BEEF-vdW predicts that VWN (Imma) has an enthalpy of formation of -0.46 eV atom⁻¹.
DFT-r2SCAN predicts that Ba2IrZnO6 (Fm-3m) (remark: not the ground state) has a volume per atom of 13.3 Å^3/atom.
r2SCAN+D3(BJ) predicts that AlPSe3 (C2/m) has a minimum optical phonon frequency ω_min at the Γ point (imaginary modes negative) of 41.76 cm-1.
DFT-PBEsol predicts that CsNa2BN2 (I4/mmm) has a static dielectric constant of 10.5.
r2SCAN+D3(BJ)-ATM gives LuTi2Ga4 (I4/mmm) (under uniaxial strain of +3.6% in the [001] direction) a volume per atom of 17.3 Å^3/atom.
DFT (LDA) gives ordered BaSe0.5S0.25Te0.25 (Pmmm) a volume per atom of 34.9 Å^3/atom.
DFT-HSE06 predicts that La2TiTe (R-3m) (remark: not the ground state) has a mean density of states in a window of roughly ±0.2 eV centred on EF of 0.373 states/eV per atom, a spin polarization near the Fermi level of -57.58 % and a maximum atom-resolved spin moment of 2.253 μB.
DFT-r2SCAN predicts that GeHf3O8 (P2/m) has a volume per atom of 11.6 Å^3/atom.
DFT-PBEsol gives LiCuGa2Se4 (I-4) (under uniaxial strain of +1.5% in the [110] direction) a volume per atom of 22.2 Å^3/atom.
DFT-HSE06 predicts that Gd3ScO (Pm-3m) (+1.2% biaxial strain in the (001) plane) (remark: not the ground state) has a theoretical bandgap of 0.00 eV.
DFT-r2SCAN gives Au3Pd2In (P-6m2) a minimum optical phonon frequency ω_min at the Γ point (imaginary modes negative) of 34.83 cm-1.
DFT-HSE06 gives BaN2 (C2/c) a theoretical bandgap of 0.00 eV.
DFT-HSE06 gives ScN (P-6m2) a theoretical minimum direct band gap of 0.893 eV. In experiments on ScN (rock-salt, Fm-3m), the smallest direct gap is 2.1 eV.
LAK predicts that Mg3HfTi2N6 (C2/m) (remark: doubtful: it includes the strain energy of another functional's geometry) has an enthalpy of formation of -1.56 eV atom⁻¹.
DFT-r2SCAN gives ordered PtAl0.25Ga0.75Ge (P-43m) a volume per atom of 17.6 Å^3/atom.
DFT-PBEsol gives SnSi4Ge2C (Cm) (under biaxial strain of -4.5% in the (001) plane) (remark: doubtful) a minimum optical phonon frequency ω_min at the Γ point (imaginary modes negative) of 48.38 cm-1.